{"formula": "hydroxylated wurtzite ZnO(0001) surface with 5.6 OH per nm² in bridge sites", "case": "surface Zn atom (bonded to H and 3 O; 1.0 Å below the adsorbate-free surface's top heavy atom) beside reacted SiH4 (split into SiH3 (on O) and H (on Zn)), coverage 0.92 × 10¹⁴ cm⁻²", "xc": "r2SCAN on r2SCAN+rVV10 geometries", "remark": "the slab has an unscreened polarization field; other products may be lower", "Bader charge of Zn (ground state) [e]": 1.06, "Bader charge of Zn (with the core hole, counting its charge) [e]": 1.65}
{"formula": "interstitially incorporated O close to where an amorphous HfO2 film meets a single layer of WSe2", "case": "inside the amorphous HfO2 film, 6.8 Å off interface 2, 0 state bonded to 2 hafnium and 1 oxygen, -2 state bonded to 3 hafnium", "xc": "r2SCAN+rVV10", "remark": "one site in one model; shallow levels aren't counted; its depth differs with its charge", "stable charge across the gap of monolayer WSe2 [e]": -2}
{"formula": "aminated monoclinic HfO2(001) (bridging NH2: 3.8 nm⁻², bridging OH: 3.8 nm⁻²)", "case": "O atom (bonded to H and C; donating an H bond to O) of intact adsorbed hexafluoroacetylacetone (enol), coverage 0.95 × 10¹⁴ cm⁻²", "xc": "r2SCAN ΔSCF on r2SCAN+rVV10 geometries", "remark": "its lab check passed, but had no case like this; the surface is metastable, as it has a lower form; at best metastable, as a reacted form is lower; a bond of the surface opens", "core-level O 1s binding energy (from the vacuum level of the adsorbate-free surface, calibrated to one measured line) [eV]": 537.44, "core-level O 1s binding-energy shift (relative to the substrate's own line) [eV]": 2.73, "initial-state part of the O 1s shift (relative to the substrate's own line) [eV]": 1.12, "final-state (screening) part of the O 1s shift (relative to the substrate's own line) [eV]": 1.61}
{"formula": "In-Ga-Zn oxide (amorphous, 1:1:4 metal atomic ratio)", "case": "Zn atom (bonded to 4 O; 3.98 Å from the defect) at an O vacancy (charge +2; the missing O was bonded to 4 Zn; nearest metals Zn at 1.9 Å, Zn at 2.0 Å, Zn at 2.2 Å, Zn at 2.5 Å and Zn at 3.4 Å)", "xc": "LAK on r2SCAN geometries", "remark": "such values missed their lab check; a learned potential made the glass; includes a lasting rearrangement of the glass", "quadrupole coupling C_Q of ⁶⁷Zn [MHz]": 50.2}